| Crystal | Symmetry | Theory | Median energy of the optical transitions [eV] |
|---|---|---|---|
| IrAsSe | P213 | MS2 | 4.037 |